Calculated properties

| crystal | space group | method | remark | formation energy [eV/atom] |
|---|---|---|---|---|
| 2H-AuAlO$_{2}$ | - | LAK | - | -2.14 |
| Ba$_{3}$La$_{4}$O$_{9}$ | #148 | MACE-MPA-0 (machine-learned potential) | - | -3.17 |
| PtIr$_{2}$Cu | #123 | PET-OMat-S (machine-learned potential) | - | 0.16 |
| Zr$_{2}$AuZn | #99 | DFT (r2SCAN) | - | -0.39 |
| ScTi$_{2}$Ga$_{4}$ | #139 | DFT (PBEsol) | - | -0.58 |
| Zr$_{2}$PdNi$_{3}$In$_{2}$ | #115 | DFT (LDA) | doubtful: it includes the strain energy of another functional's geometry | -0.52 |
| LiAgLuBiTe4 | P2/m | PET-MAD-S 1.6 (machine-learned potential) | - | -0.81 |
| MoGe | #198 | PET-OMAD-S (machine-learned potential) | - | -0.21 |